DFT results

wurtzite-derived CdGeN2 by r2SCAN+rVV10 => calculated density 6.80 g/cc, E_hull (compound itself excluded from the hull) -26 meV atom⁻¹, cohesive energy 3.91 eV/atom
double perovskite Ba2O6SbY by r²SCAN => elastic shear modulus 86 GPa, E-modulus 216 GPa
Rb2CdGeTe4 (I-42m) by r²SCAN => theoretical bandgap 1.0 eV
beta-Mo2O8Zr by r²SCAN => calculated density 4.75 g/cc, E_hull (compound itself excluded from the hull) -9 meV atom⁻¹, cohesive energy 6.14 eV/atom; vs experiment: density = 4.771 g/cm³ (monoclinic, powder, X-ray density, X-ray diffraction)
AsTeSe4 (C2/m) by Eliashberg theory (on r2SCAN's linear response, with PBEsol's spin-orbit correction) => γ (r2SCAN, with SOC correction if any) 11.15 mJ/(mol K²), anisotropic Eliashberg Tc (r2SCAN, with any spin-orbit correction) 1.8 K, total EPC strength 0.59, superconducting transition temperature from isotropic Eliashberg theory 1.3 K, clean-limit London penetration depth (r2SCAN, with any spin-orbit correction) 84 nm, r2SCAN superconducting coherence length in the clean limit, including any spin-orbit correction 272 nm
InO9Ta3 (P2_1/m) by r²SCAN => total magnetic moment per atom 0.0 μ_B/atom
defect chalcopyrite CdIn2Se4 (I-4) by TASK => theoretical bandgap 2.2 eV; vs experiment: band gap = 1.3 eV (β, indirect, absorption edge)
CuEr5S4 (I4/m) by r2SCAN+rVV10 => formation energy from the elements -1.9 eV/atom
ZnInAlTe4 (I-4), (103) surface by r²SCAN => specific surface energy 0.4 J/m2
AgPtPS2 (Cmc21) by rev-vdW-DF2 => formation energy from the elements -0.4 eV/atom
AgAl3As2Te2 (P-4m2) by DD-r2SCANH with spin-orbit coupling => excess of the smallest direct bandgap over the fundamental bandgap at the DD-r2SCANH level 0.03 eV
Cu2InBSe4 (I-4) by r2SCANh, of the electrons alone, at long wavelengths => birefringence magnitude 0.016, index of refraction 2.853